the reaction CH3CH(CH3)OH* → CH3C(CH3)OH* + H* on Mo(110) precovered with 2.9 (CH3)3CN per nm² (1.75 nm² cell) was studied in r2SCAN+rVV10//rev-vdW-DF2 (remark: the same calculation in rev-vdW-DF2 missed its lab check on clean surfaces' barriers), where its Ea from the adsorbed reactant equals 1.31 eV and its transition-state energy relative to the gas-phase reactant equals 0.72 eV.
Within DD-PBE0 on HSE06 geometries, a Mn substitutional on Ga paired with a Sc substitutional on Ga in GaN (charge +1, spin 3/2, about Cs symmetry, nucleus: Ga with 4 N at 1.93 to 1.97 Å, 3.19 Å from the atom with the most spin, mean of 2 alike) (remark: the isotropic part lacks core polarization) is found to have an isotropic hf interaction constant a of ⁶⁹Ga of 28.5 MHz and a Ga-69 dipolar hyperfine constant A_dip (A∥ = A_iso + 2A_dip) of 2.05 MHz.